Relaxed structures from a DFT study of interstitial Ni in YAl3N4 (Cm)

They can include metastable forms and reference structures, such as a clean host or a free molecule. Learned potentials proposed many of the starting structures, and made any amorphous part.

A periodic cell (Al27N36NiY9, charge -2), relaxed in r2SCAN with forces of up to 0.17 eV/Å left:
73
Lattice="0 -9.8123 0 9.1326 0 5.0285 -8.6343 -4.9061 5.0669" pbc="T T T"
N 0.158 -4.979 1.351
N 0.156 -1.585 1.353
N 0.006 -8.184 1.454
N 2.786 -3.282 1.642
Al 1.766 -4.951 2.279
Al 1.77 -1.61 2.272
N 2.743 -9.745 2.352
N 2.739 -6.624 2.393
Al -1.376 -4.938 2.442
Al -1.38 -1.624 2.441
Al -1.454 -8.189 2.542
Al 1.521 -8.179 2.502
Al 4.657 -9.773 2.604
Al 4.652 -6.607 2.606
N 4.882 -4.903 3.45
N -1.31 -3.279 3.402
N 4.879 -1.664 3.448
N -1.364 -9.859 3.511
N -1.363 -6.516 3.508
N -4.446 -3.288 3.454
N 4.957 -8.192 3.591
N -4.715 -9.843 3.811
N -4.711 -6.534 3.81
Al -5.516 -11.643 3.996
Al -5.512 -4.747 3.981
N 1.101 -11.481 4.078
N 1.094 -4.891 4.084
N 0.953 -8.188 4.249
Al -5.553 -8.19 4.254
Al 6.462 -4.951 4.446
Al 6.463 -1.614 4.446
Al 0.243 -3.281 4.52
Al 0.212 -9.864 4.609
Al 6.508 -8.19 4.57
Al 0.21 -6.512 4.609
Y 3.139 -8.187 4.801
Y 3.185 -5.002 4.845
Y 3.184 -1.572 4.851
Y -2.867 -13.098 5.03
Y -8.35 -11.534 5.051
Y -2.895 -9.878 5.093
Y -8.561 -8.186 5.106
Y -2.888 -6.507 5.091
Y -8.348 -4.842 5.058
Ni -5.656 -13.121 5.902
N 3.356 -3.287 6.086
N 3.335 -9.773 6.239
N 3.337 -6.607 6.242
N -2.591 -11.496 6.437
N -2.588 -8.193 6.354
N 6.076 -4.964 6.367
N -2.586 -4.89 6.437
N 6.071 -1.6 6.368
N 6.037 -8.189 6.523
N -0.001 -3.283 6.47
N 0.006 -9.837 6.556
N 0.006 -6.543 6.555
Al 5.144 -3.284 6.75
Al 5.042 -9.801 6.993
Al 5.046 -6.575 6.989
Al -0.895 -8.189 7.138
Al -0.874 -11.483 7.173
Al -0.871 -4.896 7.177
Al 1.814 -3.283 7.188
Al 1.824 -9.809 7.334
Al 1.823 -6.571 7.335
Al -3.985 -8.191 7.566
N 1.954 -11.484 8.15
N 1.952 -4.895 8.152
N 1.94 -8.19 8.388
N -1.322 -8.189 9.018
N -1.227 -11.473 9.064
N -1.225 -4.904 9.069

A periodic cell (Al27N36NiY9, charge -2, atomic moments summing to 1.1 μB), relaxed in r2SCAN with forces of up to 0.27 eV/Å left:
73
Lattice="0 -9.8123 0 9.1326 0 5.0285 -8.6343 -4.9061 5.0669" pbc="T T T"
Y 0.022 -3.285 0.023
N 0.134 -4.961 1.351
N 0.133 -1.607 1.354
N -0.056 -8.186 1.466
N 2.779 -3.282 1.57
N 2.686 -9.746 2.231
N 2.684 -6.627 2.244
Al 1.757 -4.938 2.248
Al 1.759 -1.625 2.244
Al 1.519 -8.186 2.421
Al -1.387 -4.934 2.447
Al -1.389 -1.631 2.447
Al -1.479 -8.188 2.568
N 4.834 -4.928 3.411
N -1.317 -3.281 3.402
N 4.832 -1.638 3.411
N -1.367 -9.868 3.522
N -1.367 -6.508 3.522
N -4.497 -3.282 3.544
N 4.931 -8.19 3.589
N -4.708 -9.815 3.818
N -4.709 -6.558 3.817
Al -5.485 -11.562 3.986
Al -5.487 -4.816 3.985
N 1.128 -11.485 4.067
N 1.124 -4.891 4.069
N 0.972 -8.188 4.198
Al -5.563 -8.188 4.33
Al 6.423 -4.96 4.427
Al 6.422 -1.606 4.427
Al 0.254 -3.282 4.514
Al 0.226 -9.86 4.592
Al 6.492 -8.19 4.564
Al 0.225 -6.518 4.594
Y 3.133 -8.19 4.805
Y 3.194 -4.987 4.87
Y 3.195 -1.583 4.874
Y -8.355 -14.647 5.09
Y -2.826 -13.098 5.123
Y -8.356 -11.542 5.086
Y -2.889 -9.89 5.108
Y -2.888 -6.492 5.108
Ni -5.505 -13.107 5.85
N 3.366 -3.287 6.135
N 3.331 -9.766 6.246
N 3.332 -6.615 6.245
N -2.586 -8.192 6.349
N 6.047 -4.96 6.383
N 6.044 -1.607 6.383
N -2.507 -11.466 6.466
N 6.025 -8.189 6.527
N -2.505 -4.919 6.467
N 0.049 -3.284 6.485
N 0.042 -9.821 6.553
N 0.044 -6.559 6.554
Al 5.133 -3.284 6.812
Al 5.038 -9.786 6.998
Al 5.038 -6.59 6.997
Al -0.893 -8.19 7.13
Al -0.821 -11.471 7.196
Al -0.819 -4.91 7.198
Al 1.837 -3.284 7.242
Al 1.832 -9.789 7.357
Al 1.833 -6.59 7.356
Al -4 -8.19 7.546
Al -4.01 -14.631 7.581
Al -4.012 -11.559 7.581
N 1.972 -11.464 8.189
N 1.97 -4.915 8.19
N 1.946 -8.19 8.421
N -1.375 -8.189 9.002
N -1.228 -11.47 9.083
N -1.226 -4.909 9.086

A periodic cell (Al27N36NiY9, charge -1, atomic moments summing to 0.5 μB), relaxed in r2SCAN with forces of up to 0.11 eV/Å left:
73
Lattice="0 -9.8123 0 9.1326 0 5.0285 -8.6343 -4.9061 5.0669" pbc="T T T"
Y 0.093 -6.576 0.077
N -0.046 -8.305 1.337
N -0.04 -4.849 1.331
N 0.084 -1.671 1.422
Al 1.696 -4.925 2.044
Al 1.643 -8.265 2.114
Ni 3.672 -7.174 2.11
Al 1.799 -1.68 2.131
Al -1.433 -8.235 2.519
Al -1.423 -4.893 2.523
Al -1.405 -1.667 2.526
N 4.894 -8.121 3.396
N -1.257 -6.562 3.437
N 4.706 -1.598 3.431
N -1.362 -9.852 3.543
N 4.97 -4.792 3.52
N -1.328 -3.292 3.547
N -4.753 -9.827 3.886
N -4.639 -6.565 3.945
N 1.218 -4.935 3.913
N -4.733 -3.308 3.901
N 1.216 -11.472 3.995
N 1.118 -8.233 3.966
N 7.198 -6.509 4.022
Al -5.595 -11.477 4.435
Al 0.291 -9.839 4.536
Al -5.53 -8.184 4.451
Al 0.339 -6.566 4.466
Al -5.542 -4.945 4.464
Al 0.333 -3.314 4.504
Al 6.322 -1.612 4.478
Al 6.398 -8.233 4.592
Al 6.454 -4.763 4.67
Y 3.173 -8.17 4.843
Y 3.24 -4.962 4.86
Y -2.719 -6.533 5.05
Y 3.176 -1.665 5.035
Y -8.569 -8.15 5.057
Y -8.613 -4.998 5.055
Y -2.856 -12.963 5.198
Y -2.89 -9.9 5.165
N -6.414 -11.451 6.205
N 3.388 -9.771 6.267
N 3.336 -6.572 6.275
N 3.382 -3.369 6.282
N -1.984 -11.395 6.395
N -2.548 -8.181 6.391
N -2.559 -4.889 6.391
N 0.264 -9.713 6.53
N 5.994 -8.194 6.53
N 0.084 -6.538 6.499
N -5.89 -4.987 6.513
N 0.244 -3.383 6.504
N 5.993 -1.652 6.502
N -5.844 -8.225 6.557
N 6.006 -4.91 6.564
Al -0.359 -11.446 7.148
Al 5.032 -9.817 7.102
Al -0.829 -8.18 7.131
Al 5.014 -6.563 7.101
Al -0.847 -4.897 7.128
Al 5.029 -3.304 7.124
Al 1.97 -9.748 7.446
Al 1.876 -6.555 7.422
Al 1.948 -3.378 7.44
Al -3.997 -8.155 7.539
Al -4.047 -4.882 7.487
Al -2.973 -11.315 7.899
N 1.86 -11.473 8.294
N 2.029 -8.148 8.453
N 2.01 -4.969 8.461
N -1.348 -8.088 9.036
N -1.406 -4.912 9.025

A periodic cell (Al27N36NiY9, charge -3, atomic moments summing to 0.5 μB), relaxed in r2SCAN with forces of up to 0.13 eV/Å left:
73
Lattice="0 -9.8123 0 9.1326 0 5.0285 -8.6343 -4.9061 5.0669" pbc="T T T"
N 0.164 -4.954 1.362
N 0.164 -1.619 1.364
N -0.078 -8.189 1.491
N 2.749 -3.286 2.274
Al 1.705 -4.929 2.39
Al 1.701 -1.644 2.393
N 2.692 -9.778 2.484
Al 1.478 -8.191 2.491
N 2.705 -6.607 2.463
Al -1.373 -4.929 2.47
Al -1.373 -1.644 2.469
Al 4.651 -9.74 2.566
Al -1.517 -8.19 2.58
Al 4.66 -6.639 2.576
Al 4.658 -3.284 2.615
N -4.439 -3.271 3.398
N -1.33 -3.287 3.421
N -1.438 -9.864 3.536
N -1.442 -6.518 3.541
N 4.956 -4.954 3.47
N 4.955 -1.614 3.468
Al -5.456 -8.186 3.559
N 4.988 -8.192 3.6
N -4.689 -9.851 3.685
N -4.688 -6.522 3.675
Al -5.497 -11.646 3.957
Al -5.484 -4.722 3.968
N 1 -11.456 4.166
N 1.004 -4.929 4.162
N 0.904 -8.187 4.258
Al 6.523 -4.968 4.446
Al 6.524 -1.596 4.444
Al 0.143 -9.85 4.63
Al 6.551 -8.192 4.561
Al 0.141 -6.528 4.635
Al 0.199 -3.287 4.574
Y 3.126 -8.189 4.749
Y 3.175 -4.978 4.765
Y 3.171 -1.585 4.76
Y -2.897 -13.103 5.075
Y -8.287 -11.556 5.101
Y -2.972 -9.874 5.123
Y -8.463 -8.192 5.068
Y -2.981 -6.5 5.129
Y -8.277 -4.827 5.105
Ni -5.595 -13.079 5.924
N 3.362 -3.281 6.043
N 3.341 -9.789 6.192
N 3.343 -6.592 6.189
N 6.118 -4.947 6.346
N 6.119 -1.618 6.345
N -2.539 -11.483 6.441
N -2.63 -8.189 6.384
N 6.02 -8.19 6.493
N -2.527 -4.902 6.451
N 0.018 -3.285 6.513
N -0.025 -9.827 6.566
N -0.018 -6.551 6.571
Al 5.153 -3.28 6.701
Al 5.092 -9.869 6.884
Al 5.092 -6.509 6.883
Al -0.916 -8.187 7.148
Al -0.849 -11.488 7.196
Al -0.843 -4.892 7.201
Al 1.837 -3.283 7.185
Al 1.783 -9.85 7.253
Al 1.789 -6.527 7.257
N 1.961 -11.473 8.145
N 1.912 -8.19 8.238
N 1.969 -4.901 8.15
N -1.263 -8.189 9.038
N -1.166 -11.485 9.087
N -1.157 -4.894 9.093

A periodic cell (Al27N36NiY9, charge -1, atomic moments summing to 0.6 μB), relaxed in r2SCAN with forces of up to 0.20 eV/Å left:
73
Lattice="0 -9.8123 0 9.1326 0 5.0285 -8.6343 -4.9061 5.0669" pbc="T T T"
Y 0.028 -3.284 0.04
N 0.003 -8.188 1.44
N 0.159 -4.969 1.356
N 0.157 -1.598 1.357
N 2.762 -9.737 2.113
N 2.763 -6.641 2.115
Al 1.812 -4.955 2.214
Al 1.811 -1.609 2.214
Al 1.6 -8.188 2.372
Al -1.361 -4.945 2.447
Al -1.363 -1.62 2.448
Al -1.434 -8.189 2.538
Al 4.632 -9.779 2.576
Al 4.632 -6.602 2.576
N -1.278 -3.282 3.39
N -1.337 -9.856 3.507
N -1.335 -6.521 3.507
N 4.81 -4.904 3.464
N 4.808 -1.665 3.464
N 4.919 -8.19 3.568
N -4.534 -3.28 3.724
N -4.715 -9.816 3.843
N -4.713 -6.559 3.842
Al -5.557 -11.505 3.94
Al -5.557 -4.873 3.936
N 1.178 -11.476 4.047
N 1.179 -4.901 4.046
N 1.031 -8.189 4.153
Al -5.587 -8.188 4.389
Al 6.409 -4.935 4.464
Al 0.3 -3.283 4.478
Al 6.408 -1.63 4.464
Al 0.255 -9.849 4.566
Al 6.474 -8.189 4.556
Al 0.256 -6.529 4.566
Y 3.152 -8.189 4.835
Y 3.206 -4.956 4.955
Y 3.203 -1.612 4.956
Y -2.728 -13.098 5.097
Y -8.397 -11.526 5.068
Y -2.862 -9.872 5.09
Y -2.859 -6.513 5.089
Y -8.396 -4.853 5.07
Ni -5.524 -13.102 5.662
N 3.331 -9.76 6.277
N 3.334 -6.62 6.277
N 3.381 -3.285 6.263
N -2.606 -8.192 6.365
N 6.04 -4.95 6.438
N 6.039 -1.615 6.438
N -2.576 -11.465 6.456
N 0.013 -9.813 6.526
N 6.035 -8.189 6.527
N 0.013 -6.565 6.524
N -2.576 -4.92 6.457
N -0.006 -3.284 6.452
N -5.834 -8.188 6.575
Al 5.14 -3.282 6.937
Al 5.043 -9.777 7.024
Al 5.045 -6.6 7.023
Al -0.915 -8.189 7.135
Al -0.864 -11.452 7.181
Al -0.864 -4.927 7.183
Al 1.771 -3.283 7.248
Al 1.795 -9.768 7.345
Al 1.796 -6.61 7.344
Al -4.014 -8.19 7.553
N 1.907 -11.45 8.16
N 1.905 -4.928 8.159
N 1.931 -8.189 8.427
N -1.372 -8.188 9.017
N -1.271 -11.456 9.073
N -1.27 -4.921 9.075

A periodic cell (Al27N36NiY9, charge -1, atomic moments summing to 0.5 μB), relaxed in r2SCAN with forces of up to 0.26 eV/Å left:
73
Lattice="0 -9.8123 0 9.1326 0 5.0285 -8.6343 -4.9061 5.0669" pbc="T T T"
Y 0.05 -6.514 0.097
N 0.137 -1.657 1.312
N 0.166 -8.21 1.376
N 0.287 -4.894 1.446
Al 1.868 -8.198 2.115
Al 1.832 -1.636 2.076
N -3.131 -5.014 2.208
Al 1.977 -4.887 2.155
Al -1.3 -8.165 2.505
Al -1.282 -1.66 2.49
Al -1.213 -4.987 2.554
N 4.618 -4.845 3.038
N 4.695 -8.153 3.299
N 4.684 -1.601 3.392
N -1.159 -9.838 3.462
N -1.011 -6.599 3.546
N -1.07 -3.285 3.47
Al 6.297 -4.81 3.818
N -4.68 -9.835 4.023
N 1.409 -8.204 4.001
N 1.484 -4.916 4.038
N 1.343 -1.633 3.958
N -4.692 -13.079 4.057
N -4.798 -6.601 4.097
Al 6.297 -8.095 4.286
Al 6.299 -1.599 4.389
Al -5.568 -11.463 4.495
Al 0.46 -9.813 4.469
Al 0.554 -6.542 4.543
Al 0.517 -3.303 4.485
Al -5.627 -8.215 4.555
Al -5.585 -4.915 4.553
Y -2.721 -6.468 4.874
Y -2.701 -9.782 5.033
Y 9.073 -9.808 5.039
Y 3.523 -5.002 5.036
Y -2.666 -3.27 4.965
Y 3.348 -8.178 5.071
Y 8.989 -3.356 5.082
Y 3.247 -1.692 5.069
Ni 6.512 -5.971 5.632
N -2.503 -11.464 6.336
N -2.553 -8.066 6.278
N -2.559 -4.907 6.333
N 3.362 -9.843 6.409
N 3.404 -3.359 6.4
N -5.851 -11.483 6.485
N 0.11 -9.784 6.472
N -5.85 -8.131 6.515
N 3.256 -6.581 6.467
N 0.142 -6.497 6.527
N -5.837 -4.915 6.543
N 0.154 -3.286 6.491
N 6.04 -1.688 6.531
N 5.998 -8.197 6.724
Al -0.834 -8.074 7.019
Al -0.774 -11.466 7.051
Al -0.861 -4.893 7.095
Al 5.05 -9.853 7.194
Al -4.09 -11.472 7.334
Al -4.099 -8.056 7.335
Al 4.895 -6.614 7.315
Al 5.054 -3.336 7.256
Al -4.058 -4.9 7.438
Al 1.854 -9.818 7.503
Al 1.897 -3.31 7.499
Al 1.818 -6.551 7.568
N 1.97 -11.468 8.454
N 1.893 -8.225 8.549
N 1.958 -4.902 8.534
N -1.447 -8.071 8.828
N -1.352 -11.41 8.894
N -1.471 -14.659 8.973

A periodic cell (Al27N36NiY9, charge +2, atomic moments summing to 1.9 μB), relaxed in r2SCAN with forces of up to 0.19 eV/Å left:
73
Lattice="0 -9.8123 0 9.1326 0 5.0285 -8.6343 -4.9061 5.0669" pbc="T T T"
Y 0.006 -9.793 0.024
Y 0.005 -3.315 0.026
N 0.15 -1.649 1.329
N 0.189 -8.121 1.39
N 0.189 -4.993 1.388
Al 2.016 -8.311 2.04
Al 2.015 -4.801 2.041
Al 1.856 -1.65 2.08
Al -1.409 -8.243 2.442
Al -1.408 -4.868 2.443
Al -1.349 -1.649 2.439
Ni 0.589 -6.556 2.543
N -1.217 -9.831 3.423
N 4.686 -8.203 3.412
N 4.686 -4.91 3.411
N -1.217 -3.279 3.423
N 4.731 -1.65 3.448
N -1.168 -6.556 3.462
N 1.268 -8.124 3.95
N -4.641 -6.555 3.943
N 1.283 -1.648 3.942
N -4.642 -9.825 3.965
N 1.268 -4.984 3.951
N -4.642 -3.283 3.966
Al -5.525 -11.461 4.448
Al 6.3 -8.195 4.448
Al 6.299 -4.916 4.448
Al 0.382 -9.829 4.461
Al -5.515 -8.187 4.457
Al -5.514 -4.923 4.457
Al 0.382 -3.281 4.46
Al 6.331 -1.649 4.484
Al 0.408 -6.555 4.787
Y 3.215 -8.193 5.048
Y -2.726 -6.557 5.042
Y 3.216 -4.919 5.047
Y 3.215 -1.65 5.043
Y -2.717 -9.825 5.052
Y -2.717 -3.288 5.052
N -2.574 -11.463 6.381
N 3.353 -9.821 6.384
N -2.548 -8.178 6.394
N 3.332 -6.556 6.389
N -2.549 -4.936 6.394
N 3.352 -3.291 6.385
N -5.825 -11.462 6.534
N 0.099 -9.819 6.5
N 6.017 -8.188 6.494
N -5.773 -8.14 6.506
N -5.772 -4.973 6.505
N 6.018 -4.922 6.495
N 0.1 -3.293 6.499
N 6.024 -1.649 6.501
N 0.104 -6.555 6.637
Al -0.871 -11.463 7.104
Al 5.05 -9.838 7.128
Al 5.042 -6.554 7.117
Al 5.05 -3.271 7.129
Al -0.87 -8.207 7.179
Al -0.871 -4.903 7.179
Al -4.016 -11.462 7.522
Al 1.87 -9.819 7.482
Al -4.005 -8.163 7.52
Al -4.005 -4.949 7.52
Al 1.87 -3.292 7.483
Al 1.896 -6.556 7.557
N 1.994 -11.462 8.457
N 1.986 -8.203 8.507
N 1.987 -4.91 8.506
N -1.475 -11.461 8.978
N -1.423 -8.206 9.035
N -1.423 -4.905 9.036
Y 0.456 -11.467 9.971

A periodic cell (Al27N36NiY9, charge +1, atomic moments summing to 1 μB), relaxed in r2SCAN:
73
Lattice="0 -9.8123 0 9.1326 0 5.0285 -8.6343 -4.9061 5.0669" pbc="T T T"
Y -0.064 -9.835 0.041
Y -0.071 -6.507 0.061
Y -0.081 -3.287 0.072
N 0.501 -4.907 1.337
N 0.395 -1.651 1.328
N 0.195 -8.178 1.354
Al 2.216 -4.892 1.99
Al 2.117 -1.615 1.982
Al 1.912 -8.167 2.079
Ni -2.222 -3.953 2.127
Al -1.257 -8.181 2.494
Al -0.281 -5.015 2.937
Al -0.431 -1.6 2.909
N 4.636 -4.883 3.261
N 4.647 -1.586 3.289
N 4.765 -8.154 3.376
N -1.064 -9.786 3.513
N -0.985 -6.612 3.542
N -0.977 -3.314 3.487
N -4.747 -13.019 3.895
N -4.67 -9.786 3.935
N -4.653 -6.479 3.928
N 1.213 -11.423 3.975
N 1.412 -8.191 4.003
N 1.285 -4.941 4.022
Al 6.228 -4.863 4.332
Al -5.533 -8.134 4.449
Al 6.331 -8.147 4.431
Al 6.208 -1.603 4.417
Al -5.578 -11.405 4.481
Al -5.561 -4.853 4.465
Al 0.48 -9.697 4.65
Al 0.527 -6.67 4.699
Al 0.579 -3.272 4.77
Y -2.673 -6.483 4.949
Y -2.732 -3.227 4.895
Y 3.254 -11.332 5.02
Y -2.708 -9.771 4.982
Y 3.327 -8.129 5.037
Y 3.307 -4.894 5.053
N 5.578 -4.817 6.217
N 5.559 -1.596 6.234
N -2.535 -11.438 6.289
N -2.51 -8.117 6.306
N -2.547 -4.833 6.283
N 3.013 -3.199 6.288
N 3.226 -9.718 6.411
N -5.652 -8.138 6.449
N 3.241 -6.528 6.407
N -5.707 -11.488 6.491
N 6.02 -8.126 6.523
N -5.741 -4.844 6.484
N 0.046 -13.055 6.61
N 0.089 -9.765 6.573
N 0.1 -6.521 6.592
Al -0.893 -11.406 7.14
Al 4.97 -9.793 7.09
Al 4.965 -6.506 7.103
Al 4.711 -3.11 7.05
Al -0.878 -8.134 7.159
Al -0.908 -4.879 7.151
Al -3.986 -11.469 7.429
Al -3.972 -8.12 7.417
Al -4.001 -4.846 7.426
Al 1.747 -13.039 7.584
Al 1.813 -9.755 7.563
Al 1.823 -6.509 7.568
N 1.931 -4.867 8.541
N 1.909 -11.397 8.551
N 1.926 -8.128 8.575
N -1.473 -14.708 8.996
N -1.474 -11.385 8.986
N -1.502 -8.138 8.986

A periodic cell (Al27N36NiY9, charge -1, atomic moments summing to 0.5 μB), relaxed in r2SCAN with forces of up to 0.20 eV/Å left:
73
Lattice="0 -9.8123 0 9.1326 0 5.0285 -8.6343 -4.9061 5.0669" pbc="T T T"
Y -0.164 -6.434 0.124
Y -0.195 -3.335 0.192
N 0.199 -8.171 1.333
N 0.74 -4.915 1.346
N 0.407 -1.643 1.338
Al 2.131 -1.619 1.99
Al 1.923 -8.151 2.064
Al 2.388 -4.896 2.05
Ni -2.229 -4.194 2.155
Al -1.23 -8.193 2.501
Al -0.222 -5.023 2.866
Al -0.42 -1.634 2.919
N 4.614 -4.875 3.226
N 4.637 -1.553 3.285
N 4.77 -8.171 3.371
N -1.063 -9.806 3.511
N -0.92 -6.641 3.533
N -0.919 -3.342 3.478
N -4.816 -12.998 3.904
N -4.708 -9.779 3.944
N -4.693 -6.484 3.93
N 1.231 -11.422 3.987
N 1.426 -8.207 3.996
N 1.319 -4.957 4.057
Al 6.33 -8.153 4.413
Al 6.275 -4.85 4.415
Al 6.194 -1.572 4.404
Al -5.626 -11.401 4.511
Al -5.582 -8.127 4.484
Al -5.58 -4.843 4.46
Al 0.486 -9.706 4.649
Al 0.56 -6.658 4.7
Al 0.577 -3.298 4.756
Y -2.746 -3.231 4.781
Y -2.662 -6.451 4.865
Y -2.728 -9.76 4.969
Y 3.332 -8.137 5.032
Y 3.269 -11.327 5.052
Y 9.071 -9.842 5.062
Y 3.345 -4.883 5.098
N -2.512 -11.45 6.229
N 5.52 -11.351 6.199
N -2.5 -8.077 6.249
N -2.554 -4.818 6.242
N 5.453 -4.847 6.202
N 3.033 -3.176 6.322
N 3.176 -9.699 6.435
N 3.182 -6.562 6.411
N -5.632 -11.524 6.507
N -5.586 -8.099 6.462
N 6.007 -8.124 6.532
N -5.751 -4.842 6.476
N 0.064 -13.055 6.608
N 0.072 -9.755 6.57
N 0.092 -6.512 6.587
Al -0.895 -11.417 7.119
Al 4.931 -9.779 7.096
Al -0.891 -8.11 7.148
Al 4.925 -6.486 7.103
Al -0.915 -4.865 7.125
Al 4.793 -3.126 7.062
Al -3.92 -11.486 7.424
Al -3.918 -8.085 7.417
Al -4.004 -4.838 7.393
Al 1.753 -13.019 7.605
Al 1.771 -9.739 7.602
Al 1.787 -6.528 7.591
N 1.918 -4.869 8.535
N 1.843 -11.382 8.592
N 1.853 -8.126 8.633
N -1.529 -11.412 8.928
N -1.557 -8.091 8.934
N -1.466 -14.697 8.977

A periodic cell (Al54N72NiY18, charge -1, atomic moments summing to 0.6 μB), relaxed in r2SCAN:
145
Lattice="-6.4205 -3.2708 -10.0826 -5.9223 -11.4476 0.0128 -11.8446 6.5415 0.0256" pbc="T T T"
Y -12.313 -8.254 -10.068
Y -18.324 -6.536 -10.025
Ni -21.085 -6.522 -9.459
N -12.155 -6.59 -8.761
N -12.18 -3.289 -8.77
N -18.106 -1.62 -8.76
N -12.183 0.022 -8.769
N -12.145 -9.898 -8.712
N -18.104 -8.179 -8.683
N -18.111 -4.893 -8.686
N -18.106 1.702 -8.719
N -12.307 -13.092 -8.62
N -15.416 -9.822 -8.604
N -9.507 -8.24 -8.642
N -15.431 -6.548 -8.603
N -9.509 -4.921 -8.641
N -15.439 -3.26 -8.602
N -9.547 -1.64 -8.611
N -15.448 0.055 -8.598
Al -16.388 -8.186 -7.977
N -21.421 -8.096 -7.977
Al -10.446 -6.582 -8.016
N -21.415 -5.019 -7.982
Al -16.4 -4.903 -7.978
Al -10.48 -3.287 -8.016
Al -16.407 -1.612 -8.005
Al -10.481 0.009 -8.009
Al -10.478 -9.884 -7.87
Al -16.446 1.691 -7.881
Al -10.711 -13.094 -7.668
Al -13.648 -6.567 -7.659
Al -13.662 -3.278 -7.662
Al -13.649 -9.852 -7.62
Al -7.757 -4.88 -7.635
Al -19.586 -1.647 -7.629
Al -7.84 -1.636 -7.566
Al -13.654 0.023 -7.644
Al -19.56 -8.139 -7.502
Al -19.565 -4.95 -7.497
N -13.495 -8.185 -6.672
N -7.647 -6.548 -6.692
N -13.513 -4.926 -6.7
N -13.533 -1.637 -6.699
N -13.594 -11.422 -6.553
N -7.709 -3.294 -6.576
N -19.425 -3.24 -6.621
N -13.475 1.606 -6.619
N -19.327 -6.548 -6.508
N -11.067 -3.283 -6.168
N -11.036 -0.014 -6.158
N -16.9 -8.203 -6.1
N -11.004 -6.562 -6.145
N -16.921 -4.893 -6.102
N -16.97 -1.609 -6.139
N -11.06 -9.81 -6.017
N -17.068 1.627 -6.043
N -5.317 -1.641 -5.881
Al -11.908 -4.938 -5.677
Al -11.931 -1.633 -5.68
Al -11.905 -8.179 -5.601
Al -6.053 -6.546 -5.632
Al -17.834 -3.258 -5.63
Al -11.898 1.626 -5.612
Al -11.999 -11.418 -5.47
Al -17.777 -6.559 -5.544
Al -6.115 -3.294 -5.493
Y -14.974 -8.249 -5.057
Y -20.988 -6.525 -5.085
Y -14.986 -4.945 -5.077
Y -15.031 -1.587 -5.098
Y -15.064 1.716 -5.119
Y -9.063 -9.829 -5.018
Y -9.086 -6.554 -5.025
Y -9.206 -3.279 -4.988
Y -9.174 -0.02 -4.984
N -14.855 -3.257 -3.804
N -14.89 0.078 -3.775
N -8.953 -11.486 -3.679
N -8.957 -8.184 -3.666
N -14.873 -6.601 -3.737
N -8.996 -4.922 -3.664
N -18.205 -3.277 -3.651
N -12.19 -1.61 -3.656
N -14.915 3.3 -3.706
N -12.21 -8.197 -3.554
N -18.145 -6.592 -3.572
N -6.371 -6.514 -3.627
N -12.197 -4.941 -3.648
N -8.98 -1.65 -3.641
N -12.193 1.646 -3.585
N -8.975 1.617 -3.645
N -6.345 -3.282 -3.488
N -6.322 0.016 -3.472
Al -13.099 -3.268 -3.132
Al -13.163 -6.59 -3.005
Al -13.175 0.051 -3.044
Al -13.211 3.263 -2.969
Al -7.242 -8.173 -2.932
Al -19.08 -4.942 -2.925
Al -7.303 -4.9 -2.915
Al -7.288 -1.636 -2.899
Al -7.28 1.63 -2.903
Al -16.458 -3.273 -2.807
Al -16.412 -6.609 -2.681
Al -16.438 0.069 -2.722
Al -10.432 -8.198 -2.563
Al -10.458 -4.931 -2.551
Al -4.535 -3.258 -2.597
Al -4.506 -0.007 -2.576
Al -10.464 1.638 -2.555
Al -10.462 -1.638 -2.542
N -16.332 -4.917 -1.887
N -16.35 -1.614 -1.907
N -10.258 -9.824 -1.575
N -10.325 -6.57 -1.561
N -4.435 -4.917 -1.642
N -10.37 -3.287 -1.565
N -4.375 -1.633 -1.593
N -10.364 0 -1.556
N -10.344 3.284 -1.592
N -13.66 -3.268 -1.342
N -13.769 -6.528 -1.164
N -13.775 -0.01 -1.202
Al -14.661 -4.863 -1.075
Al -14.668 -1.67 -1.103
N -1.792 -0.013 -1.065
N -13.759 3.242 -1.092
N -7.714 -8.185 -1.036
N -7.842 -4.917 -1.049
N -7.861 -1.636 -1.04
N -7.841 1.657 -1.04
Al -2.756 -1.628 -0.578
Al -14.661 1.608 -0.607
Al -8.735 3.3 -0.57
Al -8.633 -9.823 -0.541
Al -8.69 -6.578 -0.534
Al -8.742 -3.284 -0.538
Al -8.738 0.008 -0.529
Y -5.682 -8.262 0.009
Y -11.876 -6.504 0.01
Y -17.543 -4.834 0.027
Y -5.897 -1.669 -0.011
Y -11.913 -0.016 0.02
Y -5.87 1.637 -0.01
Y -11.845 3.32 0.02
